Calculated properties

Q: What does DFT-HSE06 give for the (10-11) surface of MgBe2P2 in P-3m1 (14.0 Å film)?
A: The surface energy γ is 0.59 J m⁻².

Task: estimate the HSE03 result for the Zr8N2O3(110) surface in C2/m, #12 (16.4 Å film) (remark: doubtful: it includes the strain energy of another functional's geometry).
Answer: surface energy γ 2.07 J m⁻²

Q: What does DFT-r2SCAN give for the Pt3Nb2(001) surface in Immm, #71 (21.2 Å film)?
A: The surface energy γ is 2.57 J m⁻².

Task: estimate the DFT-HSE06 result for the CdMgSe2(010) surface in Cm, #8 (10.6 Å film).
Answer: surface energy γ 0.40 J m⁻²

Q: What does DFT-PBEsol give for the (100) surface of BaIr2As2 in I4/mmm (4.0 Å film)?
A: The surface energy γ is 1.05 J m⁻².

Q: What does DFT-PBEsol give for the (11-20) surface of LaYNi4Sn2 in P-6m2 (6.5 Å film)?
A: The surface energy γ is 1.43 J m⁻².

Task: estimate the DFT-HSE06 result for the Al2Cu3Ti(10-10) surface in P63/mmc, #194 (3.5 Å film) (remark: doubtful: it includes the strain energy of another functional's geometry).
Answer: surface energy γ 1.81 J m⁻²

Task: estimate the DFT-PBEsol result for the (11-20) surface of Nb2SC MAX phase in P63/mmc (6.5 Å film).
Answer: surface energy γ 2.23 J m⁻²

Q: What does DFT-PBEsol give for the (11-20) surface of Ti4SnBiN2 in P-6m2 (8.0 Å film)?
A: The surface energy γ is 1.52 J m⁻².

Q: What does DFT-HSE06 give for the Al3Ca2(100) surface in Fdd2, #43 (10.1 Å film) (remark: doubtful: it includes the strain energy of another functional's geometry)?
A: The surface energy γ is 0.92 J m⁻².

Q: What does HISS give for the SnAg2Te3(010) surface in Fdd2, #43 (20.3 Å film) (remark: doubtful: it includes the strain energy of another functional's geometry)?
A: The surface energy γ is 0.33 J m⁻².

Q: What does DFT-PBEsol give for the AlRhIrMg(110) surface in F-43m, #216 (8.5 Å film)?
A: The surface energy γ is 2.21 J m⁻².

Task: estimate the DFT-PBEsol result for the AlAuSr2(11-20) surface in R3m, #160 (6.7 Å film).
Answer: surface energy γ 0.70 J m⁻²

Task: estimate the vdW-DF-cx result for the Ni3PdGeSi(11-20) surface in P3m1, #156 (7.9 Å film) (remark: doubtful: it includes the strain energy of another functional's geometry).
Answer: surface energy γ 1.80 J m⁻²

Task: estimate the HISS result for the Mo2HfN3(10-10) surface in P6322, #182 (13.0 Å film) (remark: doubtful: it includes the strain energy of another functional's geometry).
Answer: surface energy γ 2.57 J m⁻²

Task: estimate the DFT-r2SCAN result for the (010) surface of Au6Sn3Bi in Cmc21 (10.8 Å film).
Answer: surface energy γ 0.57 J m⁻²

Task: estimate the DFT (LDA) result for the HfCu2S3(110) surface in C2/m, #12 (10.8 Å film) (remark: doubtful: it includes the strain energy of another functional's geometry).
Answer: surface energy γ 0.85 J m⁻²

Q: What does DFT-r2SCAN give for the Pt2Nb(110) surface in I4/mmm, #139 (11.9 Å film)?
A: The surface energy γ is 1.80 J m⁻².

Task: estimate the DFT-HSE06 result for the (110) surface of Mg3IrCu in Cmcm (8.6 Å film) (remark: doubtful: it includes the strain energy of another functional's geometry).
Answer: surface energy γ 1.18 J m⁻²

Q: What does r2SCAN+SOC give for the Zn2CaSr3(110) surface in P4/mmm, #123 (5.5 Å film)?
A: The surface energy γ is 0.49 J m⁻².

Task: estimate the PBEsol+SOC result for the Pt3Fe(100) surface in I4/mmm, #139 (3.9 Å film) (remark: doubtful: it includes the strain energy of another functional's geometry).
Answer: surface energy γ 2.29 J m⁻²

Q: What does DFT-PBEsol give for the CoMn5(100) surface in Cmmm, #65 (7.0 Å film) (remark: doubtful)?
A: The surface energy γ is 3.73 J m⁻².

Q: What does DFT-r2SCAN give for the AgPtRu2(11-20) surface in R3m, #160 (6.8 Å film)?
A: The surface energy γ is 2.24 J m⁻².

Q: What does PET-OMAD-S+D3(BJ) (machine-learned potential) give for the Al2NP(110) surface in Pmc21, #26 (12.0 Å film)?
A: The surface energy γ is 1.29 J m⁻².

Q: What does MACE-MPA-0 (machine-learned potential) give for the (11-20) surface of Ir2Co5 in R-3m (6.5 Å film)?
A: The surface energy γ is 2.42 J m⁻².

Q: What does DFT-r2SCAN give for the GaAgPtMg(110) surface in F-43m, #216 (8.9 Å film)?
A: The surface energy γ is 0.88 J m⁻².

Q: What does HSE12s give for the (10-10) surface of Al5Si in P-62m (8.4 Å film) (remark: doubtful: it includes the strain energy of another functional's geometry)?
A: The surface energy γ is 1.02 J m⁻².

Q: What does r2SCAN+D4 give for the (001) face of dimagnesium silicide (Mg2Si) in Pnma, #62 (12.0 Å film) (remark: doubtful: it includes the strain energy of another functional's geometry)?
A: The surface energy γ is 0.87 J m⁻².

Q: What does PET-OMat-S (machine-learned potential) give for the (010) surface of Y6CSe5 in C2/m (11.9 Å film)?
A: The surface energy γ is 0.64 J m⁻².

Q: What does HSE12s give for the (311) surface of VRh3 in Pm-3m (5.7 Å film) (remark: doubtful: it includes the strain energy of another functional's geometry)?
A: The surface energy γ is 2.80 J m⁻².

Task: estimate the r2SCAN+SOC result for the Cu2SiSe4(101) surface in I-42m, #121 (4.7 Å film) (remark: doubtful: it includes the strain energy of another functional's geometry).
Answer: surface energy γ 0.31 J m⁻²

Q: What does DFT-HSE06 give for the Pb2Ti6O(10-10) surface in P-3m1, #164 (15.4 Å film) (remark: doubtful: it includes the strain energy of another functional's geometry)?
A: The surface energy γ is 1.38 J m⁻².